Simulation summary

Mo$_{3}$Si (space group Pm$\bar{3}$n, #223), Ar trapped at a vacancy of Mo by PBEsol on rescaled r²SCAN geometries (remark: not checked against measurements; the small cell strains the interstitial, raising its energy) -> log₁₀ c$_{v}$ for 50% Ar trapping at 100 °C (c$_{v}$ in vacancies per host atom) -93.5, log₁₀ c$_{v}$ for 50% Ar trapping at 400 °C (c$_{v}$ in vacancies per host atom) -52.0, log₁₀ c$_{v}$ for 50% Ar trapping at 800 °C (c$_{v}$ in vacancies per host atom) -32.7
TiAl (space group P4/mmm, #123), Ar trapped at a vacancy of Al by RPBE on rescaled r²SCAN geometries (remark: not checked against measurements; run without spin, though r2SCAN would give the crystal moments) -> log₁₀ c$_{v}$ for 50% Ar trapping at 100 °C (c$_{v}$ in vacancies per host atom) -60.4, log₁₀ c$_{v}$ for 50% Ar trapping at 400 °C (c$_{v}$ in vacancies per host atom) -33.8, log₁₀ c$_{v}$ for 50% Ar trapping at 800 °C (c$_{v}$ in vacancies per host atom) -21.5